CH₈BeF₄LiNO in #14 by r2SCAN+rVV10 -> average electron effective mass 1.00 m_e
Ag2FeScO4 in P-3m1 by r2SCAN+U -> atomic volume 13.2 Å³/atom
Na₂MnTi₂Se₆ in #12 by r2SCAN meta-GGA -> μ_Mn 4.28 μ_B, μ_Ti 0.18 μ_B
La5SbTe5 in C2/m by r2SCAN+rVV10 -> Drude plasma energy ħΩ_p 2.92 eV, Fermi velocity v_F (rms) 5.66 ×10⁵ m/s, λ × ρ_0 33.6 ×10⁻¹⁶ Ω m², ω_p,min 2.52 eV, highest plasma frequency ω_p in any direction 3.25 eV, resistivity scaling figure of merit ρλ for the best axis 27.9 ×10⁻¹⁶ Ω m²
AgCdF₄ in #140 by r2SCAN meta-GGA -> shortest Ag–F bond length 2.10 angstrom, shortest Cd–F bond length 2.33 angstrom
Sc4GaSnN2 in P-6m2 by r2SCAN meta-GGA (remark: metallic, and in good metals electrons carry most of the heat) -> B/G ratio 1.44, longitudinal speed of sound 6.71 km/s, transverse elastic wave velocity v_t 4.03 km/s, v_m 4.46 km/s, Θ_D 523 K, amorphous limit of the lattice thermal conductivity 1.3 W/m·K
In₂UBr₄Cl₂ in #12 by r2SCAN+U -> hull distance 76 meV per atom, crystallographic density D_x 4.45 g/cm^3
Ba₃Cu₂Ga₉ in #71 by r2SCAN meta-GGA -> 5p orbital population per Ba atom (occupied states) 5.9, occupied Ba 5p band centre relative to E_F -13.86 eV, 3d orbital population per Cu atom (occupied states) 9.7, occupied Cu 3d band centre relative to E_F -3.49 eV, 4s orbital population per Ga atom (occupied states) 1.2, occupied Ga 4s band centre relative to E_F -6.27 eV
strontium zirconate in #127 by r2SCAN meta-GGA -> ⟨q_Bader⟩(Sr) 1.63 e, ⟨q_Bader⟩(Zr) 2.65 e, ⟨q_Bader⟩(O) -1.43 e
Ti₂MnB₂ in #127 by r2SCAN meta-GGA -> titanium electric field gradient (V_zz) -1.46 ×10²¹ V/m², EFG asymmetry parameter η at the Ti site 0.19, absolute value of the nuclear quadrupole coupling constant of titanium 8.73 MHz, maximum titanium nuclear quadrupole resonance (NQR) frequency 1.86 MHz, manganese electric field gradient (V_zz) 4.12 ×10²¹ V/m², EFG asymmetry parameter η at the Mn site 0.00
YSc2GaC in P4/mmm by r2SCAN meta-GGA -> g(E_F) 0.099 per eV per atom
Ni₂PdGe₄ in #166 by r2SCAN meta-GGA -> g(E_F) 0.30 per eV per atom
KAtCl4 in I4/mcm by r2SCAN+rVV10 -> electron density-of-states effective mass 1.8 m_e, N_c at 300 K 6e+19 cm^-3, CB1–CB2 separation 0.01 eV, hole effective mass m_h* 23 m_e, density of states effective mass of holes 22 m_e, effective DOS N_v (T = 300 K) 2.6e+21 cm^-3
C₂₂H₂₄La₂O₁₆ in #2 by r2SCAN+rVV10 -> ⟨q_Bader⟩(La) 2.32 e, ⟨q_Bader⟩(H) 0.25 e, ⟨q_Bader⟩(C) 0.45 e, ⟨q_Bader⟩(O) -1.29 e
Rb2NiPd3F12 in C2 by r2SCAN+U shifted to the HSE06 gap -> refractive index in the long-wavelength limit 1.77, high-frequency dielectric constant 3.12, real part of the complex refractive index at 589 nm 1.91, birefringence Δn at long wavelengths 0.169, optical anisotropy Δn (589 nm) 0.309, direct absorption edge (α = 1 μm⁻¹) 2.62 eV
Mn5Si3-type Zr₅Si₃ by r2SCAN meta-GGA -> incompressibility 133 GPa